Computed values

SrMg2Ge2 (No. 139) by r2SCAN => electric field gradient Vzz at Sr 1.97 ×10²¹ V/m², (Vxx − Vyy)/Vzz at the Sr site 0.00, magnitude of the Sr quadrupole coupling constant 14.5 MHz, highest Sr NQR frequency 2.42 MHz, electric field gradient Vzz at Mg -0.25 ×10²¹ V/m², (Vxx − Vyy)/Vzz at the Mg site 0.00
LaBiOSe2 (No. 129) by r2SCAN+rVV10 => electric field gradient Vzz at La 11.5 ×10²¹ V/m², (Vxx − Vyy)/Vzz at the La site 0.00, magnitude of the La quadrupole coupling constant 57.2 MHz, highest La NQR frequency 12.3 MHz, electric field gradient Vzz at Bi -44.9 ×10²¹ V/m², (Vxx − Vyy)/Vzz at the Bi site 0.00
C2H3MnN9O (No. 14) by r2SCAN+rVV10 => electric field gradient Vzz at Mn -2.64 ×10²¹ V/m², (Vxx − Vyy)/Vzz at the Mn site 0.53, magnitude of the Mn quadrupole coupling constant 21.1 MHz, highest Mn NQR frequency 6.02 MHz, electric field gradient Vzz at O -11.7 ×10²¹ V/m², (Vxx − Vyy)/Vzz at the O site 0.82
YCoAl5 (No. 123) by r2SCAN => electric field gradient Vzz at Y -0.17 ×10²¹ V/m², (Vxx − Vyy)/Vzz at the Y site 0.00, electric field gradient Vzz at Co 0.39 ×10²¹ V/m², (Vxx − Vyy)/Vzz at the Co site 0.00, magnitude of the Co quadrupole coupling constant 3.97 MHz, highest Co NQR frequency 0.851 MHz
SrMgRhCu (No. 160) by r2SCAN => electric field gradient Vzz at Sr -8.11 ×10²¹ V/m², (Vxx − Vyy)/Vzz at the Sr site 0.00, magnitude of the Sr quadrupole coupling constant 59.8 MHz, highest Sr NQR frequency 9.97 MHz, electric field gradient Vzz at Mg 2.73 ×10²¹ V/m², (Vxx − Vyy)/Vzz at the Mg site 0.00
Y3Ga3Al2 (Cmcm) by r2SCAN => electric field gradient Vzz at Al 1.04 ×10²¹ V/m², (Vxx − Vyy)/Vzz at the Al site 0.66, magnitude of the Al quadrupole coupling constant 3.68 MHz, highest Al NQR frequency 1.03 MHz
LuNi2O4 (No. 227) by r2SCAN+U => electric field gradient Vzz at Lu 0.00 ×10²¹ V/m², electric field gradient Vzz at Ni -0.77 ×10²¹ V/m², (Vxx − Vyy)/Vzz at the Ni site 0.00, magnitude of the Ni quadrupole coupling constant 3.03 MHz, highest Ni NQR frequency 1.51 MHz, electric field gradient Vzz at O -5.24 ×10²¹ V/m²
Cd2RuF8 (No. 12) by r2SCAN => electric field gradient Vzz at Cd 5.06 ×10²¹ V/m², (Vxx − Vyy)/Vzz at the Cd site 0.86, electric field gradient Vzz at Ru 24.1 ×10²¹ V/m², (Vxx − Vyy)/Vzz at the Ru site 0.31, magnitude of the Ru quadrupole coupling constant 268 MHz, highest Ru NQR frequency 78.8 MHz
Ba2FeO3Br (No. 129) by r2SCAN+U+rVV10 => electric field gradient Vzz at Fe 1.11 ×10²¹ V/m², (Vxx − Vyy)/Vzz at the Fe site 0.01, electric field gradient Vzz at Br 4.47 ×10²¹ V/m², (Vxx − Vyy)/Vzz at the Br site 0.00, magnitude of the Br quadrupole coupling constant 33.4 MHz, highest Br NQR frequency 16.7 MHz
copper(II) tantalate (No. 2) by r2SCAN+U => electric field gradient Vzz at Cu -14.5 ×10²¹ V/m², (Vxx − Vyy)/Vzz at the Cu site 0.10, magnitude of the Cu quadrupole coupling constant 77.2 MHz, highest Cu NQR frequency 38.6 MHz, electric field gradient Vzz at Ta -22.2 ×10²¹ V/m², (Vxx − Vyy)/Vzz at the Ta site 0.79
C17H15BrO4 (No. 7) by r2SCAN+rVV10 => electric field gradient Vzz at Br 76.3 ×10²¹ V/m², (Vxx − Vyy)/Vzz at the Br site 0.11, magnitude of the Br quadrupole coupling constant 569 MHz, highest Br NQR frequency 285 MHz
CuCr2PuO8 (Cmmm) by r2SCAN+U => electric field gradient Vzz at Cu -6.85 ×10²¹ V/m², (Vxx − Vyy)/Vzz at the Cu site 0.00, magnitude of the Cu quadrupole coupling constant 36.4 MHz, highest Cu NQR frequency 18.2 MHz, electric field gradient Vzz at Cr -4.37 ×10²¹ V/m², (Vxx − Vyy)/Vzz at the Cr site 0.79
MgZrPd (No. 189) by r2SCAN => electric field gradient Vzz at Mg 0.10 ×10²¹ V/m², (Vxx − Vyy)/Vzz at the Mg site 0.46, magnitude of the Mg quadrupole coupling constant 0.469 MHz, highest Mg NQR frequency 0.135 MHz, electric field gradient Vzz at Zr -3.51 ×10²¹ V/m², (Vxx − Vyy)/Vzz at the Zr site 0.96
Ca3Y3MgSe8 (No. 166) by r2SCAN+rVV10 => electric field gradient Vzz at Ca 0.66 ×10²¹ V/m², (Vxx − Vyy)/Vzz at the Ca site 0.72, magnitude of the Ca quadrupole coupling constant 0.649 MHz, highest Ca NQR frequency 0.131 MHz, electric field gradient Vzz at Y 2.45 ×10²¹ V/m², (Vxx − Vyy)/Vzz at the Y site 0.43
Li4Au2InAl (No. 115) by r2SCAN => electric field gradient Vzz at In -1.95 ×10²¹ V/m², (Vxx − Vyy)/Vzz at the In site 0.00, magnitude of the In quadrupole coupling constant 36.4 MHz, highest In NQR frequency 6.07 MHz, electric field gradient Vzz at Al 0.34 ×10²¹ V/m², (Vxx − Vyy)/Vzz at the Al site 0.00
La2Be2GeO7 (No. 113) by r2SCAN => electric field gradient Vzz at La -18.0 ×10²¹ V/m², (Vxx − Vyy)/Vzz at the La site 0.10, magnitude of the La quadrupole coupling constant 89.8 MHz, highest La NQR frequency 19.2 MHz, electric field gradient Vzz at Be -0.47 ×10²¹ V/m², (Vxx − Vyy)/Vzz at the Be site 0.59
TlBiCdCl6 (No. 163) by r2SCAN+rVV10 => electric field gradient Vzz at Tl -0.35 ×10²¹ V/m², (Vxx − Vyy)/Vzz at the Tl site 0.00, electric field gradient Vzz at Bi 2.13 ×10²¹ V/m², (Vxx − Vyy)/Vzz at the Bi site 0.00, magnitude of the Bi quadrupole coupling constant 21.8 MHz, highest Bi NQR frequency 3.63 MHz
Ba3AgNb2O9 (C2/m) by r2SCAN => electric field gradient Vzz at Ag -11.4 ×10²¹ V/m², (Vxx − Vyy)/Vzz at the Ag site 0.11, electric field gradient Vzz at Nb -2.22 ×10²¹ V/m², (Vxx − Vyy)/Vzz at the Nb site 0.78, magnitude of the Nb quadrupole coupling constant 17.1 MHz, highest Nb NQR frequency 2.71 MHz
Ge2O3 (R-3) by r2SCAN+rVV10 => electric field gradient Vzz at O -10.4 ×10²¹ V/m², (Vxx − Vyy)/Vzz at the O site 0.30, magnitude of the O quadrupole coupling constant 6.46 MHz, highest O NQR frequency 1.90 MHz
HfZrSb (P4/nmm) by r2SCAN => electric field gradient Vzz at Hf 5.43 ×10²¹ V/m², (Vxx − Vyy)/Vzz at the Hf site 0.00, magnitude of the Hf quadrupole coupling constant 443 MHz, highest Hf NQR frequency 94.8 MHz, electric field gradient Vzz at Zr -7.89 ×10²¹ V/m², (Vxx − Vyy)/Vzz at the Zr site 0.00
CdNi2TeO6 (R3) by r2SCAN+U => electric field gradient Vzz at Cd 7.02 ×10²¹ V/m², (Vxx − Vyy)/Vzz at the Cd site 0.00, electric field gradient Vzz at Te 1.37 ×10²¹ V/m², (Vxx − Vyy)/Vzz at the Te site 0.00
Zn4MnTe4Se (No. 82) by r2SCAN+rVV10 => electric field gradient Vzz at Zn -0.74 ×10²¹ V/m², (Vxx − Vyy)/Vzz at the Zn site 0.40, magnitude of the Zn quadrupole coupling constant 2.20 MHz, highest Zn NQR frequency 0.640 MHz, electric field gradient Vzz at Mn -0.127 ×10²¹ V/m², (Vxx − Vyy)/Vzz at the Mn site 0.00
La8PdGe5 (I-4) by r2SCAN => electric field gradient Vzz at Pd -20.5 ×10²¹ V/m², (Vxx − Vyy)/Vzz at the Pd site 0.00, magnitude of the Pd quadrupole coupling constant 328 MHz, highest Pd NQR frequency 98.3 MHz
Zr3Pd2Al4 (No. 12) by r2SCAN => electric field gradient Vzz at Pd 4.39 ×10²¹ V/m², (Vxx − Vyy)/Vzz at the Pd site 0.32, magnitude of the Pd quadrupole coupling constant 70.0 MHz, highest Pd NQR frequency 20.6 MHz
tristrontium magnesium disilicate (No. 15) by r2SCAN => electric field gradient Vzz at Mg 0.88 ×10²¹ V/m², (Vxx − Vyy)/Vzz at the Mg site 0.49, magnitude of the Mg quadrupole coupling constant 4.24 MHz, highest Mg NQR frequency 1.22 MHz, electric field gradient Vzz at Si -2.49 ×10²¹ V/m², (Vxx − Vyy)/Vzz at the Si site 0.49
Zr3CSb (No. 63) by r2SCAN => electric field gradient Vzz at C -0.27 ×10²¹ V/m², (Vxx − Vyy)/Vzz at the C site 0.83, electric field gradient Vzz at Sb 5.47 ×10²¹ V/m², (Vxx − Vyy)/Vzz at the Sb site 0.46, magnitude of the Sb quadrupole coupling constant 71.8 MHz, highest Sb NQR frequency 20.7 MHz
Ca2Rh5Ga2Sn (P4/mbm) by r2SCAN => electric field gradient Vzz at Ca 2.76 ×10²¹ V/m², (Vxx − Vyy)/Vzz at the Ca site 0.93, magnitude of the Ca quadrupole coupling constant 2.72 MHz, highest Ca NQR frequency 0.530 MHz, electric field gradient Vzz at Ga 0.84 ×10²¹ V/m², (Vxx − Vyy)/Vzz at the Ga site 0.35
Li6HfTi2N6 (No. 147) by r2SCAN => electric field gradient Vzz at N 1.73 ×10²¹ V/m², (Vxx − Vyy)/Vzz at the N site 0.59, magnitude of the N quadrupole coupling constant 0.856 MHz, highest N NQR frequency 0.768 MHz
Rb2LiVO4 (No. 36) by r2SCAN => electric field gradient Vzz at Li 0.156 ×10²¹ V/m², (Vxx − Vyy)/Vzz at the Li site 0.41, magnitude of the Li quadrupole coupling constant 0.151 MHz, highest Li NQR frequency 0.077 MHz, electric field gradient Vzz at V 2.55 ×10²¹ V/m², (Vxx − Vyy)/Vzz at the V site 0.32
Fr2Fe3S4 (No. 72) by r2SCAN+rVV10 => electric field gradient Vzz at Fr -18.3 ×10²¹ V/m², (Vxx − Vyy)/Vzz at the Fr site 0.12, electric field gradient Vzz at S -2.67 ×10²¹ V/m², (Vxx − Vyy)/Vzz at the S site 0.67, magnitude of the S quadrupole coupling constant 4.47 MHz, highest S NQR frequency 2.40 MHz
MnAsSe (No. 14) by r2SCAN => electric field gradient Vzz at Mn 0.75 ×10²¹ V/m², (Vxx − Vyy)/Vzz at the Mn site 0.47, magnitude of the Mn quadrupole coupling constant 6.01 MHz, highest Mn NQR frequency 1.73 MHz, electric field gradient Vzz at As 29.1 ×10²¹ V/m², (Vxx − Vyy)/Vzz at the As site 0.19
Ag3TeI (No. 146) by r2SCAN+rVV10 => electric field gradient Vzz at Ag -8.28 ×10²¹ V/m², (Vxx − Vyy)/Vzz at the Ag site 0.39, electric field gradient Vzz at Te 15.6 ×10²¹ V/m², (Vxx − Vyy)/Vzz at the Te site 0.00, electric field gradient Vzz at I 0.36 ×10²¹ V/m², (Vxx − Vyy)/Vzz at the I site 0.00